Sn₂SiGe₃ (Cm) by GGA-PBEsol => volume per atom 26 Å³ per atom
InGa2Al2As5 (Imm2) by PET-OMAD-S (machine-learned potential) => K_0 63 GPa
magnesium metaniobate (MgNb₂O₆) (P4̄2₁m), (100) face, 9.5 Å film by GGA-PBEsol (remark: doubtful: it includes the strain energy of another functional's geometry) => surface energy σ 1.1 J/m2
ordered Ta₀.₅Nb₀.₅C (P6̄m2), (112̄0) face, 4.7 Å film by GGA-PBE => workfunction 4.1 eV